{"compound": "L12 MgAg3", "system": "ε_biax = +0.5% in the (001) plane", "method": "optB88-vdW", "lowest optical phonon at the zone centre (negative if imaginary) [cm⁻¹]": 97.72}
{"compound": "CuAu-type CuInSe2", "system": "ε_biax = +2% in the (001) plane", "method": "DFT (r2SCAN)", "lowest optical phonon at the zone centre (negative if imaginary) [cm⁻¹]": 46.43}